formula; symmetry; case; expt.; theory; result
ordered Si0.75Ge0.25O2; C2; -; -; DFT (PBEsol); "cell parameter a 7.115 angstrom; b 7.110 angstrom; c lattice constant 7.011 angstrom; ρ 2.668 g/cm^3; average nearest-neighbour interatomic distance 1.633 angstrom; β (conventional cell) 90.26 deg"
barium lead tin oxide (Ba2PbSnO6); C2/m; -; -; DFT (PBE); "cell parameter a 10.46 angstrom; b 6.030 angstrom; c lattice constant 6.089 angstrom; ρ 7.399 g/cm^3; average nearest-neighbour interatomic distance 2.239 angstrom; β (conventional cell) 125.5 deg"
InGaSeTe; P-3m1; -; -; PBE+D3(BJ); "cell parameter a 4.045 angstrom; c lattice constant 16.69 angstrom; ρ 5.494 g/cm^3; average nearest-neighbour interatomic distance 2.638 angstrom; shortest In–X distance (X in the first shell) 2.622 angstrom; longest In bond length in the first coordination shell 2.803 angstrom"
vacancy-ordered double perovskite K2SnBr6; Fm-3m; under an applied pressure of 2 GPa; "K2SnBr6 (J1_1 (K2PtCl6 type), Fm-3m) at ambient pressure: a = 10.5 Å (diffraction); K2SnBr6 (phase not stated) at ambient pressure: density 3.783 g/cm³"; r2SCAN meta-GGA; "cell parameter a 10.29 angstrom; ρ 4.121 g/cm^3; average nearest-neighbour interatomic distance 2.824 angstrom; avg. NN distance at the Sn site (6 neighbors) 2.591 angstrom"
Ge2BiAsTe5; P3m1; P3m1 configuration, 20% heteroatomic pairs; -; rev-vdW-DF2; "cell parameter a 4.236 angstrom; c lattice constant 16.99 angstrom; ρ 6.711 g/cm^3; average nearest-neighbour interatomic distance 2.970 angstrom"
Ti-Ta-Nb-Ru compound Ti2TaNbRu4; P4/mmm; (001) in-plane biaxial strain of -1%; -; DFT (PBEsol); "cell parameter a 4.332 angstrom; c lattice constant 6.290 angstrom; ρ 10.89 g/cm^3; average nearest-neighbour interatomic distance 2.672 angstrom; shortest Ru–X distance (X in the first shell) 2.668 angstrom; longest Ru bond length in the first coordination shell 2.685 angstrom"
tantalum molybdenum selenide (TaMoSe4); P-6m2; -; -; PBE+D3(BJ); "cell parameter a 3.363 angstrom; c lattice constant 12.45 angstrom; ρ 8.072 g/cm^3; average nearest-neighbour interatomic distance 2.561 angstrom; shortest Ta–X distance (X in the first shell) 2.580 angstrom; longest Ta bond length in the first coordination shell 2.580 angstrom"
ordered W0.5Mo0.5N; P3m1; -; -; DFT (PBEsol); "cell parameter a 2.905 angstrom; c lattice constant 6.322 angstrom; ρ 11.06 g/cm^3; average nearest-neighbour interatomic distance 1.981 angstrom; shortest N–X distance (X in the first shell) 1.975 angstrom; longest N bond length in the first coordination shell 2.061 angstrom"
potassium manganese fluoride (K2Mn2F7); Imma; -; -; PBE+U; "cell parameter a 7.846 angstrom; b 10.99 angstrom; c lattice constant 8.087 angstrom"
BiSbTe3; Cm; -; -; r2SCAN+D3(BJ); "cell parameter a 20.95 angstrom; b 4.335 angstrom; c lattice constant 14.44 angstrom; ρ 6.994 g/cm^3; average nearest-neighbour interatomic distance 3.045 angstrom; β (conventional cell) 129.2 deg"
wurtzite AlAs; P63mc; -1.5% biaxial strain in the (0001) plane; unstrained AlAs (cubic, F-43m): density 3.76 g/cm³ (300 K); DFT (PBEsol); "cell parameter a 3.948 angstrom; c lattice constant 6.639 angstrom; ρ 3.777 g/cm^3; average nearest-neighbour interatomic distance 2.435 angstrom; shortest Al–X distance (X in the first shell) 2.435 angstrom; longest Al bond length in the first coordination shell 2.462 angstrom"
TiMoS2Te2; P-6m2; (0001) in-plane biaxial strain of +1.5%; -; PBE+D3(BJ); "cell parameter a 3.452 angstrom; c lattice constant 12.31 angstrom; ρ 6.054 g/cm^3; average nearest-neighbour interatomic distance 2.589 angstrom; shortest S–X distance (X in the first shell) 2.468 angstrom; longest S bond length in the first coordination shell 2.468 angstrom"
Nb5C2N3; Immm; (001) in-plane biaxial strain of -2.4%; -; DFT (PBE); "cell parameter a 3.064 angstrom; b 4.320 angstrom; c lattice constant 16.23 angstrom; ρ 8.203 g/cm^3; average nearest-neighbour interatomic distance 2.164 angstrom; shortest N–X distance (X in the first shell) 2.160 angstrom"
vanadium oxide (VO2); Pnma; -; VO2 (P21/c): density 4.65 g/cm³ (specific gravity); DFT (PBEsol); "cell parameter a 5.875 angstrom; b 3.799 angstrom; c lattice constant 8.378 angstrom; ρ 2.946 g/cm^3; average nearest-neighbour interatomic distance 1.789 angstrom"
lutetium lead niobium oxide (LuPb2NbO6); P4/mmm; -; -; r2SCAN meta-GGA; "cell parameter a 4.166 angstrom; c lattice constant 8.268 angstrom; ρ 9.005 g/cm^3; average nearest-neighbour interatomic distance 2.178 angstrom"
Mg-In compound MgIn3; Cmmm; -; -; DFT (PBEsol); "cell parameter a 6.414 angstrom; b 9.039 angstrom; c lattice constant 3.306 angstrom; ρ 6.389 g/cm^3; average nearest-neighbour interatomic distance 3.207 angstrom"